DFT results

When orthorhombic GaLi<sub>3</sub>Cs<sub>2</sub>O<sub>4</sub> (Ibam, #72) (for T = 300 K) is calculated with r²SCAN, the median heat-carrier speed in the least thermally conductive direction is 1.4 km s⁻¹ and the median lifetime of the phonons responsible for heat conduction along the hardest heat-flow direction is 3.4 ps. When cubic Al<sub>16</sub>Pd<sub>7</sub>Zr<sub>6</sub> (Fm-3m, #225) is calculated with r²SCAN, the ħω_max is 48 meV. We ran r²SCAN on tetragonal BiInNi<sub>2</sub>Zr<sub>2</sub> (I-42d, #122) and found that its longitudinal piezoelectric e constant maximised over direction is 0.27 C/m2, its largest longitudinal piezoelectric modulus d is 2.2 pC/N, its largest shear piezoelectric modulus d is 3.8 pC/N, its unsigned hydrostatic piezo coefficient d<sub>h</sub> is 0.0 pC/N, its highest longitudinal piezoelectric coefficient g is 9.1 mV m/N and its largest squared thickness coupling factor is 0.2 %. When monoclinic lanthanum(III) molybdate (La<sub>2</sub>Mo<sub>3</sub>O<sub>12</sub>) (C2/c, #15) (for T = 600 K) is calculated with r²SCAN, the κ<sub>L</sub> ∥ a (within one 100 nm grain) is 1.1 W/m·K, the intragranular κ<sub>lat</sub> along the b axis (grain size 100 nm) is 1.0 W/m·K and the single-grain lattice thermal conductivity κ<sub>l</sub> (c axis, 100 nm grain) is 0.94 W/m·K. When orthorhombic MnP (Pnma) is calculated with r²SCAN, the closest Mn–P contact distance is 2.28 Å. We ran r²SCAN on RbSb(SO4)F2 (Pna21) and found that its NLO coefficient d<sub>powder</sub> is 0.44 pm/V, its maximum SHG coefficient d for parallel pump and harmonic polarizations is 0.77 pm/V and its Miller's delta is 0.097 pm/V. We ran r²SCAN on hexagonal Zn<sub>2</sub>Sr<sub>2</sub>Sb<sub>2</sub>O (P6<sub>3</sub>/mmc, #194) and found that its r.m.s. amplitude of thermal vibration of Sr along the c-axis at T = 298 K is 0.108 Å, its 298 K rms displacement ⟨u_⊥c²⟩^(1/2) of strontium atoms is 0.105 Å, its r.m.s. amplitude of thermal vibration of Zn along the c-axis at T = 298 K is 0.097 Å, its 298 K rms displacement ⟨u_⊥c²⟩^(1/2) of zinc atoms is 0.104 Å, its r.m.s. amplitude of thermal vibration of Sb along the c-axis at T = 298 K is 0.100 Å and its 298 K rms displacement ⟨u_⊥c²⟩^(1/2) of antimony atoms is 0.091 Å. We ran r²SCAN on monoclinic BaLiBS<sub>3</sub> (P2<sub>1</sub>/c, #14) and found that its gravimetric heat capacity at constant volume (298 K) is 0.495 J g⁻¹ K⁻¹.